Q: What does HSE06 give for O-site C adjacent to Al-site Ge (C(O)–Ge(Al)) in corundum (Al2O3) (charge 0, spin 1/2, about C1 symmetry, nucleus: Al with 5 O at 1.88 to 2.03 Å and 1 C at 1.91 Å, 1.91 Å from the atom with the most spin)?
A: The e²qQ/h of ²⁷Al is -13.4 MHz, the EFG asymmetry (Vxx − Vyy)/Vzz is 0.20, the N↑ − N↓ in the atom's Voronoi cell is 0.010 electrons, the PAW-sphere s spin population of the atom is -0.003 electrons, the atomic p spin population ρp (PAW sphere) is -0.001 electrons and the atomic d spin population ρd (PAW sphere) is 0.004 electrons.

Q: What does HSE06 give for Al-site Si adjacent to Al-site Ti (Si(Al)–Ti(Al)) in wurtzite AlN (charge -1, spin 3/2, about C1 symmetry, nucleus: Al with 4 N at 1.80 to 1.90 Å, 3.19 Å from the atom with the most spin)?
A: The e²qQ/h of ²⁷Al is -5.82 MHz, the EFG asymmetry (Vxx − Vyy)/Vzz is 0.40, the N↑ − N↓ in the atom's Voronoi cell is 0.017 electrons, the PAW-sphere s spin population of the atom is 0.005 electrons, the atomic p spin population ρp (PAW sphere) is 0.005 electrons and the atomic d spin population ρd (PAW sphere) is 0.002 electrons.